First-principles data

crystal	symmetry	case	method	remark	result
a-InZnO (In:Zn = 2:1)	-	O atom (neighbours In at 2.10 Å (which has 5 O), In at 2.14 Å (5 O), In at 2.19 Å (5 O), In at 2.21 Å (6 O); 3.18 Å from the defect) at an O vacancy holding one H (charge +1; as H on metal; the missing O was bonded to 2 In and 2 Zn; nearest metals Zn at 1.8 Å, Zn at 2.0 Å, In at 2.1 Å, In at 3.0 Å and In at 3.7 Å)	r2SCAN	such values missed their lab check; a learned potential made the glass; includes a lasting rearrangement of the glass	C_Q(¹⁷O) 3.14 MHz; EFG asymmetry parameter η 0.52
β-Ga2O3	C2/m	Ti on Ga's site next to interstitial O, charge +1, on the Ga site with 6 O at 1.94 to 2.07 Å and the O site with 3 Ga at 1.84 to 1.94 Å, atom: Ga with 5 O at 1.81 to 2.08 Å, 2.1 Å from the defect	PBEsol ΔSCF on r2SCAN geometries	such values missed their lab check, which had only other elements	Ga 2p XPS chemical shift vs. the equivalent site in the defect-free crystal 0.76 eV; Ga 2p core-level shift with respect to the site-averaged pristine bulk value 0.82 eV
monoclinic ZrO2	P21/c, no. 14	F–Sr complex (F_O–Sr_Zr), charge 0, spin 1/2, on the O site with 3 Zr at a mean 2.09 Å, about C1 symmetry, nucleus: Zr with 7 O at 1.99 to 2.37 Å, 2.12 Å from the atom with the most spin	HSE06	this charge is never the stable one	⁹¹Zr quadrupole coupling constant CQ -44.7 MHz; EFG asymmetry parameter η 0.05; site spin magnetisation (Voronoi-cell integration) -0.014 electrons; PAW-sphere s spin population of the atom -0.003 electrons; d-projected spin magnetization within the atom's PAW sphere -0.011 electrons
bare rutile TiO2(110)	-	ordered monolayer of the thiol C11H22S (R-SH → RS* + H*, R = undec-10-enyl, H* on a surface anion), 2.61 molecules per nm², 1 per cell	rev-vdW-DF2	this kind of calculation missed its lab check; sensitive to the slab's thickness; protons moved, so the layer isn't quite the equation's product	monolayer height, measured from the uncoated surface's highest atom to the molecules' highest atom with H omitted 7.3 Å
reaction RhCp(CO)2* → RhCp(CO)* + CO* on Rh(211) precovered with 11.2 H per nm²	-	supercell area of 1.78 nm²	harmonic transition-state theory on RPBE//rev-vdW-DF2	an adsorbate's ring lies on the surface, and has nearly left its metal; may be too fast, as any rise to the separated fragments isn't counted	log10 of the rate constant of the forward reaction in s⁻¹ at 200 °C 11.4; log10 of the rate constant of the forward reaction in s⁻¹ at 300 °C 11.7; log10 of the rate constant of the forward reaction in s⁻¹ at 400 °C 11.9
polar orthorhombic (Pca21) HfO2 with Sc on 6.25% of the cation sites and compensating vacancies on 1.56% of the O sites	-	(001) film at +1% biaxial strain, one quasi-random Hf30Sc2O63 cell, uniform polarization reversal through the tetragonal structure	PBEsol	not checked against measurements; the tetragonal structure is distorted	polarisation switching barrier 63.5 meV per formula unit; ΔE between final and initial polarization states, E_final − E_initial, with dopants kept on their original sites 5.4 meV per formula unit; Psp (half the switching charge along c) 47.7 μC/cm2
bare W(110)	-	band of the symmetric W-O stretch of O bonded to C and two W (mixed with the Mo-C stretch of C bonded to Mo and O; 2 modes per cell) at the reacting site after the step Mo(CO)6 → Mo(CO)5* + CO*, 1.1 nm² cell	rev-vdW-DF2	not checked against measurements; the product may have lower forms	integrated IR absorption intensity per cell, polarised along the surface normal 1.5 km/mol
the reaction N2O* → N2* + O* on Mo(110) precovered with 2.3 (EtCp) per nm²	-	1.75 nm² cell	harmonic transition-state theory on r2SCAN+rVV10//rev-vdW-DF2	the same calculation in rev-vdW-DF2 missed its lab check on clean surfaces' barriers	log₁₀(k_−1/s⁻¹), reverse step, per site with θ = 1 for each reacting adsorbate, T = 300 °C -14.7; log10 of the reactive sticking coefficient at 300 °C, neglecting site blocking by the layer 0.0
water-solvated [Mo(C2O4)(OH)2(H2O)2] complex	-	distorted octahedral, triplet, ligand bound by 2 carboxyl O; ligand, in any protonation state: oxalate	B3LYP-D4/C-PCM with no outer waters	-	O–H bond length for the most positively charged H 0.974 Å; ZPVE 270.3 kJ/mol; CN_Mo 6
clean Pt(111)	-	ordered monolayer of the phosphonic acid C12H11O3P (R-PO(OH)2 → RPO3H* + ½ H2, R = biphenyl-4-yl), molecular coverage 4.28 nm⁻², 2 per periodic cell	optB88-vdW on rev-vdW-DF2 geometries	not checked against measurements	monolayer formation energy per molecule from the uncoated substrate and the vapor (negative values favorable) -1.83 eV
crystalline YF3	Pnma	etch reaction YF3(s) + 3 HI(g) → YI3(g) + 3 HF(g)	rev-vdW-DF2//r2SCAN+rVV10	only r2SCAN+rVV10 has a lab check's verdict	total reaction energy per atom removed 4.66 eV
Re	P63/mmc, no. 194	self-supporting film (orientation (10-10), thickness 0.48 nm), 4 atomic layers, both surfaces Re-terminated and cleaved 0.80 Å above the next layer, T = 300 K, transport along [1-210]	PBEsol + non-self-consistent spin-orbit coupling on rescaled r2SCAN geometries	not checked against measurements	ballistic conductance per unit width for a Fermi level shift of -0.2 eV 7.77 G₀/nm; ballistic conductance per unit width for a Fermi level shift of -0.1 eV 7.53 G₀/nm; ballistic conductance per unit width for a Fermi level shift of +0.1 eV 8.05 G₀/nm; ballistic conductance per unit width for a Fermi level shift of +0.2 eV 8.50 G₀/nm
N on O's site near the interface of amorphous Al2O3 on amorphous InGa3Zn2O8	-	0.7 Å into the amorphous Al2O3 from interface 1, at a site bonded to 3 Al	HSE06	one site in one model; a metastable level; includes a wider rearrangement of the stack; not converged with the cell's size; this method missed its lab check; includes rebonding	vertical defect level above the valence band edge of amorphous InGa3Zn2O8, charge state +2 to +1 3.03 eV; Franck-Condon relaxation energy in charge state +1 after the vertical transition from +2 1.98 eV; configuration coordinate displacement ΔQ for the +2/+1 transition 4.7 amu^½ Å
zinc-blende GaAs	F-43m, no. 216	interstitial B (B_i), net charge -1 e	r2SCAN	-	boron–gallium separation for the 3rd to 4th closest neighbouring gallium atoms 3.23 Å; B–Ga bond-stretching force constant k (3rd–4th closest Ga atoms) 0.4 eV/Å²
diamond cubic Si	Fd-3m, no. 227	Au–In complex (Au_Si–In_Si), charge +1, spin 1/2, about Cs symmetry, nucleus: Si with 3 Si at 2.33 to 2.37 Å and 1 Au at 2.43 Å, 4.15 Å from the atom with the most spin, mean of 2 alike	DD-PBE0 on HSE06 geometries	-	site spin magnetisation (Voronoi-cell integration) 0.064 electrons
reaction intermediate of WH(O)Cl3 + BH3 → WH2(O)Cl2 + BH2Cl (ligand exchange, gas phase)	-	in the singlet state, with the new bonds and those yet to be cleaved	ωB97M-V//ωB97X-D3(BJ)	not checked against measurements	relative enthalpy ΔH at 298 K (isolated reactants taken as zero) -65.7 kJ/mol